First-principles data

Formula & Space group & Theory & Mean atomic volume [A^3/atom] \\
\hline
AgInTeSe & #7 & PBEsol & 30.1 \\
Pb3SnS4 & R-3m & r²SCAN & 26.1 \\
MoW$_3$Pt$_4$ & #42 & EAM (force field) & 16.6 \\
Ni$_3$AuC & #166 & PBEsol & 10.9 \\